Simulation summary

| Compound | Case | Method | Remark | Result |
|---|---|---|---|---|
| surface reaction CH3CH(CH3)OH(ad) → CH3C(CH3)OH(ad) + H(ad) on ethylbenzene-modified Ru(0001) (1.3 molecules nm⁻²) | 1.59 nm² cell, PhEt: ethylbenzene | harmonic transition-state theory on RPBE//rev-vdW-DF2 | may be too fast, as any rise to the separated fragments isn't counted; the reactant is unbound in this method, so this means little | log10 of the rate constant of the forward reaction in s⁻¹ at 200 °C 1.9; log10 of the rate constant of the forward reaction in s⁻¹ at 300 °C 3.7; log10 of the rate constant of the forward reaction in s⁻¹ at 400 °C 5.0 |
| reaction Rh(cyclo[CCH2CH2CHCHCH2CH2CH])(Cp)* → Rh(Cp)* + cyclo[CCH2CH2CHCHCH2CH2CH]* on Rh(100) | - | harmonic transition-state theory on r2SCAN+rVV10//rev-vdW-DF2 | the same calculation in rev-vdW-DF2 missed its lab check on barriers; an adsorbate's ring lies on the surface, and has nearly left its metal; the barrier may be too low, as DFT didn't follow the whole path; the barrier may be far too high, as the path may not begin at the reactant's lowest pose | log10 of the rate constant of the forward reaction in s⁻¹ at 200 °C 3.8; log10 of the rate constant of the forward reaction in s⁻¹ at 300 °C 5.5; log10 of the rate constant of the forward reaction in s⁻¹ at 400 °C 6.7 |
| reaction Ir(cod)(Cp)* → Ir(Cp)* + cod* on Ir(211) precovered with 5.5 H per nm² | 1.82 nm² cell, cod: 1,5-cyclooctadiene | harmonic transition-state theory on optB88-vdW//rev-vdW-DF2 | the same calculation in rev-vdW-DF2 missed its lab check on clean surfaces' barriers; an adsorbate's ring lies on the surface, and has nearly left its metal; the barrier may be far too high, as the path may not begin at the reactant's lowest pose; DFT didn't follow the whole path; may be too fast, as any rise to the separated fragments isn't counted | log10 of the rate constant of the forward reaction in s⁻¹ at 200 °C 1.4; log10 of the rate constant of the forward reaction in s⁻¹ at 300 °C 4.0; log10 of the rate constant of the forward reaction in s⁻¹ at 400 °C 5.8 |
| the reaction Ni(CH2CHCH2)(Cp)* → Ni(cyclo[CCHCHCHCH])(CH2CHCH2)* + H* on Ni-terminated δ-Ni2Si(100) (axes b < a < c) precovered with 1.9 CH2CHCH2 per nm² | 1.05 nm² cell | harmonic transition-state theory on RPBE//rev-vdW-DF2 | the layer rearranges into a higher form than its reference, and a lower one may exist; an adsorbate's ring lies on the surface, and has nearly left its metal; the barrier may be too high, as the path starts above the reactants' lowest state; may be too fast, as any rise to the separated fragments isn't counted; the reactant is unbound in this method, so this means little | log10 of the rate constant of the forward reaction in s⁻¹ at 200 °C 5.5; log10 of the rate constant of the forward reaction in s⁻¹ at 300 °C 7.0; log10 of the rate constant of the forward reaction in s⁻¹ at 400 °C 8.0 |
| the reaction AlH(CH3)2* → AlH(CH3)* + CH3* on Al-terminated RuAl(100) precovered with 2.5 acac per nm² | 1.61 nm² cell, acac: acetylacetonate | harmonic transition-state theory on rev-vdW-DF2 | this method missed its lab check on clean surfaces' barriers; the layer rearranges into a higher form than its reference, and a lower one may exist | log10 of the rate constant of the forward reaction in s⁻¹ at 200 °C 0.8; log10 of the rate constant of the forward reaction in s⁻¹ at 300 °C 2.9; log10 of the rate constant of the forward reaction in s⁻¹ at 400 °C 4.4; log10(k_rev/s⁻¹) at 300 °C, per site at unit coverages -4.5; decadic logarithm of the reactive sticking coefficient at 300 °C in the absence of blocking by the layer -3.4 |
| elementary step SiH3Cl* → SiH3* + Cl* on the F-precovered (10.1 per nm²) Si-terminated RhSi(011) surface of MnP type, axes b < a < c | slab area 1.58 × 10⁻¹⁴ cm² per cell | harmonic transition-state theory on optB88-vdW//rev-vdW-DF2 | the same calculation in rev-vdW-DF2 missed its lab check on clean surfaces' barriers; the surface itself rearranges; the layer rearranges into a lower form than its reference; an adsorbed state may be short-lived; the layer has a lower arrangement that the search missed; the barrier may be too high, as the path starts above the reactants' lowest state; counts from the reactant's rearranged layer; the top may be too high, as its layer is in a higher form than the reactant's; may include a further rebuilding of the surface; a lower path, on which other bonds change too, may exist; DFT didn't follow the whole path | log10 of the rate constant of the forward reaction in s⁻¹ at 200 °C -23.5; log10 of the rate constant of the forward reaction in s⁻¹ at 300 °C -17.3; log10 of the rate constant of the forward reaction in s⁻¹ at 400 °C -12.8 |
| elementary step *SiHF → *SiH + *F on the Ni/Si-terminated (010) facet of NiSi in the cell setting with b < a < c | - | harmonic transition-state theory on optB88-vdW//rev-vdW-DF2 | the same calculation in rev-vdW-DF2 missed its lab check on barriers; the barrier may be far too high, as the top wasn't joined to the reactant; no saddle, as the path falls straight to the products | log10 of the rate constant of the forward reaction in s⁻¹ at 200 °C 8.3; log10 of the rate constant of the forward reaction in s⁻¹ at 300 °C 9.1; log10 of the rate constant of the forward reaction in s⁻¹ at 400 °C 9.6; log10(k_rev/s⁻¹) at 300 °C, per site at unit coverages 7.1 |
| reaction Ti(CH3)2Cp2* → Ti(CH3)Cp2* + CH3* on Si-terminated C54-TiSi2(111) precovered with 13.2 H per nm² | slab area 1.82 × 10⁻¹⁴ cm² per cell | harmonic transition-state theory on r2SCAN+rVV10//rev-vdW-DF2 | the same calculation in rev-vdW-DF2 missed its lab check on clean surfaces' barriers; the surface itself rearranges; the layer rearranges into a lower form than its reference; the layer has a lower arrangement that the search missed; counts from the reactant's rearranged layer; the top may be too high, as its layer is in a higher form than the reactant's; the search may have missed a lower arrangement of the layer; may include a further rebuilding of the surface; only an estimate, as no saddle converged; may be too fast, as any rise to the separated fragments isn't counted | log10 of the rate constant of the forward reaction in s⁻¹ at 200 °C 1.6; log10 of the rate constant of the forward reaction in s⁻¹ at 300 °C 3.4; log10 of the rate constant of the forward reaction in s⁻¹ at 400 °C 4.6 |
| Ta(CH3)3Cl2* + NH2* formation from Ta(CH3)3(NH2)Cl2* on the (10-11) plane of ε-TaN with a terminating N layer | - | harmonic transition-state theory on RPBE//rev-vdW-DF2 | a bond is so stretched that an adsorbate may be little more than its pieces; a pose with a barely broken bond is lower; the barrier may be too low, as DFT didn't follow the whole path | log10 of the rate constant of the forward reaction in s⁻¹ at 200 °C 12.7; log10 of the rate constant of the forward reaction in s⁻¹ at 300 °C 12.8; log10 of the rate constant of the forward reaction in s⁻¹ at 400 °C 12.9 |
| ZrI(ads) → Zr(ads) + I(ads) on Si-terminated ZrSi2(021) in the c < a < b axis setting | - | harmonic transition-state theory on RPBE//rev-vdW-DF2 | - | log10 of the rate constant of the forward reaction in s⁻¹ at 200 °C -2.1; log10 of the rate constant of the forward reaction in s⁻¹ at 300 °C 0.5; log10 of the rate constant of the forward reaction in s⁻¹ at 400 °C 2.2; log10(k_rev/s⁻¹) at 300 °C, per site at unit coverages 6.5 |
| reaction Al(N(CH3)2)3* → Al(N(CH3)2)2* + N(CH3)2* on Al/Ni-terminated NiAl(110) precovered with 2.4 dmap per nm² | 1.64 nm² cell, dmap: 1-dimethylamino-2-propoxide | harmonic transition-state theory on r2SCAN+rVV10//rev-vdW-DF2 | the same calculation in rev-vdW-DF2 missed its lab check on clean surfaces' barriers; the surface itself rearranges; the layer rearranges into a higher form than its reference, and a lower one may exist; the layer has a lower arrangement that the search missed; may be too fast, as any rise to the separated fragments isn't counted | log10 of the rate constant of the forward reaction in s⁻¹ at 200 °C 4.8; log10 of the rate constant of the forward reaction in s⁻¹ at 300 °C 6.3; log10 of the rate constant of the forward reaction in s⁻¹ at 400 °C 7.4 |
| cleavage of NH2* into NH* and H* on the Al/Cu-terminated (101) surface of θ-phase CuAl2 | - | harmonic transition-state theory on optB88-vdW//rev-vdW-DF2 | the same calculation in rev-vdW-DF2 missed its lab check on barriers | log10 of the rate constant of the forward reaction in s⁻¹ at 200 °C 0.1; log10 of the rate constant of the forward reaction in s⁻¹ at 300 °C 2.4; log10 of the rate constant of the forward reaction in s⁻¹ at 400 °C 4.0; log10(k_rev/s⁻¹) at 300 °C, per site at unit coverages 1.2 |